Calculated properties

Within HSE06 + transition-state theory with r2SCAN prefactors, H interstitial in amorphous In-Ga-Zn-O (In:Ga:Zn = 1:3:6) (154-atom cell, configuration 8) (remark: a learned potential made the glass; the activation energy is too high, to judge by measurements) is found to have a base-10 logarithm of the defect diffusivity in cm²/s at 100 °C in the +1 charge state of -17.4, a base-10 logarithm of the defect diffusivity in cm²/s at 200 °C in the +1 charge state of -13.9, a base-10 logarithm of the defect diffusivity in cm²/s at 300 °C in the +1 charge state of -11.7 and a base-10 logarithm of the defect diffusivity in cm²/s at 400 °C in the +1 charge state of -10.1. Within transition-state theory on r2SCAN+rVV10, the reaction Si-O + HF → Si-F + H-O of one molecule with one Si-O bond in organosilicate glass (SiCOH) with one methyl group to each Si (modelled as Si22C22O33H66) (at one 1.63 Å bond picked as typical, with the attacked Si bonded to 3 O and 1 C, and the leaving O to 2 Si at an angle of 148° to the bond) (remark: not checked against measurements; the glass is a bond-switching model; a higher saddle may lie on the way; no tunnelling or back reaction) is found to have a log₁₀ A (pre-exponential factor A in s⁻¹, with zero-point correction, 25 °C) of 12.9, a base-10 logarithm of the unimolecular rate constant in s⁻¹ for reaction of the pre-reactive complex at 400 °C of 2.8, a log₁₀ k$_{eff}$ (effective rate per bond in s⁻¹, equilibrium with 1 bar gas, 400 °C) of -1.3, a log₁₀ A (pre-exponential factor A in s⁻¹, with zero-point correction, 400 °C) of 12.4, a base-10 logarithm of the unimolecular rate constant in s⁻¹ for reaction of the pre-reactive complex at 900 °C of 6.8 and a log₁₀ k$_{eff}$ (effective rate per bond in s⁻¹, equilibrium with 1 bar gas, 900 °C) of 1.6. Within r2SCAN+rVV10, pseudomorphic 2 ML Pd/W(110) (remark: the added element's arrangement is assumed) is found to have a d-band centre of top-layer Pd with respect to E$_F$ of -1.64 eV. Interstitial Zn in diamond cubic Si in Fd-3m (charge +1, spin 1/2, about Td symmetry, nucleus: Si with 4 Si at 2.35 to 2.36 Å, 4.72 Å from the atom with the most spin, mean of 4 alike) was studied in hybrid DFT (HSE06) (remark: probably depends on the cell's size; the isotropic part lacks core polarization), where its isotropic hyperfine interaction with the ²⁹Si nucleus equals -14.4 MHz and its silicon-29 dipolar hyperfine coupling constant (A∥ − A$_{iso}$)/2 equals -0.25 MHz. the gas-phase dissociative ionization e⁻ + BCl2(NHMe) → BCl2⁺ + NHMe + 2 e⁻ was studied in CCSD(T)//ωB97X-D3(BJ) (remark: not checked against measurements), where its thermochemical onset at 0 K equals 12.95 eV. Within r2SCAN on r2SCAN+rVV10 geometries, the reaction Si-O + NH3 → Si-NH2 + H-O of one molecule with one Si-O bond in non-crystalline Si$_2$N$_2$O (at a typical Si–O–Si linkage of 114°, breaking bond 1.64 Å, target Si bonded to 1 O and 3 N, leaving O to 2 Si) (remark: barely checked against measurements; a learned potential made the glass; probably about 0.2 eV too low, to judge by coupled cluster on molecules; the attacked bond doesn't fully break) is found to have a transition-state energy relative to the gas-phase molecule and pristine glass of 3.17 eV. *CH$_3$CH + *O → *CH$_3$C + *OH on Mo(110) was studied in RPBE//rev-vdW-DF2 (remark: not checked against measurements), where its ΔE$_r$ (each adsorbed species calculated separately) equals 0.26 eV. Within DFT (r2SCAN), an O atom (bonded to 3 Ga; 2.72 Å from the defect) at an O vacancy holding one H (charge +1; as H on metal; the missing O was bonded to 2 Ga and 2 Zn; nearest metals Ga at 1.8 Å, Zn at 2.1 Å, Ga at 2.4 Å, Zn at 2.6 Å and Ga at 3.4 Å) in amorphous Ga-Zn oxide (Ga:Zn = 2:1) (remark: not checked against measurements; a learned potential made the glass; without the cell's charged background, about 0.2 eV higher per unit of positive charge; with the core hole its sign may differ) is found to have an O 1s BE shift (initial state only) vs. mean O BE of the defect-free film of 0.44 eV and a defect-induced initial-state shift in the O 1s binding energy of the same atom of 0.00 eV. Within B3LYP-D4/C-PCM with no outer waters, C$_4$H$_6$NO$_4$(1−) (solvent: water) (singlet, protonated at amine N; ligand, in any protonation state: L-aspartate) is found to have a N-H bond distance (most positive H) of 1.026 Å and a zero-point energy of 292.3 kJ/mol. Within r2SCAN+rVV10, ZrO$_2$:Ce (6.25 cat%) in the monoclinic P21/c phase (epitaxially strained to the (001) plane of the polar phase at 0% biaxial strain, in its own lowest-energy orientation, single Zr$_{30}$Ce$_2$O$_{64}$ SQS) is found to have an average QTAIM atomic charge of Ce of 2.41 e, an average QTAIM atomic charge of Zr of 2.68 e and an average QTAIM atomic charge of O of -1.33 e. Within r2SCAN-D4//ωB97X-D3(BJ), gaseous FeI2 (name: iron diiodide) (remark: not checked against measurements) is found to have a vertical ionization potential of 8.64 eV and an EA_adiab of 2.35 eV. Within HSE06 on r2SCAN geometries, a Ga atom (bonded to 5 O at 1.84 to 2.17 Å) in non-crystalline In-Ga oxide of metal composition In:Ga = 1:5 (quenched sample no. 1, free of defects) (remark: such values missed their lab check; a learned potential made the glass; the sign means little, as η is near 1) is found to have a ⁷¹Ga quadrupole coupling constant (C_Q) of -25.5 MHz. gaseous MoCl4(OH) (name: tetrachloro(hydroxo)molybdenum) was studied in binary-encounter-Bethe (BEB) theory on Hartree-Fock orbitals with an ωB97M-V threshold (remark: not checked against measurements; its ionization threshold is unsure; Hartree-Fock's electronic state may differ from DFT's), where its ⟨σ$_{ion}$ v⟩ for Maxwellian electrons at kT_e = 2 eV equals 3.1e-16 m³/s, its ⟨σ$_{ion}$ v⟩ for Maxwellian electrons at kT_e = 3 eV equals 2.8e-15 m³/s, its ⟨σ$_{ion}$ v⟩ for Maxwellian electrons at kT_e = 5 eV equals 2e-14 m³/s and its ⟨σ$_{ion}$ v⟩ for Maxwellian electrons at kT_e = 10 eV equals 1.1e-13 m³/s. COOH adsorbate on CoSi$_2$(111), Si-terminated was studied in rev-vdW-DF2, where its minimum bond length from adsorbed-species oxygen to surface silicon equals 1.80 Å, its minimum bond length from adsorbed-species carbon to surface cobalt equals 1.89 Å, its minimum bond length from adsorbed-species carbon to surface silicon equals 2.37 Å, its maximum O–C bond distance in the adsorbate equals 1.33 Å and its d(O–H) in the adsorbate equals 0.98 Å. Within r2SCAN+rVV10, parallel-stacked bilayer H-MoTe$_2$ sliding from AbA BcB to AbA CaC (0.5 GPa pressure applied perpendicular to the layers, first letter is the lowest site, anion sites in capitals) (remark: not checked against measurements) is found to have a single-layer 2D elastic constant C$_{11}$ of 90.9 N/m and a single-layer 2D elastic constant C$_{12}$ of 20.8 N/m. Within r2SCAN ΔSCF, the point defect C$_{\mathrm{i}}$ in 4H-CSi (4H polytype, charge -2, on the C site with 4 Si at 1.89 Å, atom: Si with 4 C at 1.70 to 1.89 Å, 1.7 Å from the defect) (remark: such values missed their lab check; the frozen core may make Si's shifts 10 to 20% too large) is found to have a Si 2p core-level shift relative to the same site in the perfect crystal of -2.00 eV, a Si 2p core-level shift with respect to the site-averaged pristine bulk value of -1.98 eV, a Si 2p initial-state CLS vs. the equivalent site in defect-free bulk of -1.92 eV and a ΔE$_B$(Si 2p) due to final-state effects (vs. the same site in the pristine host) of -0.08 eV.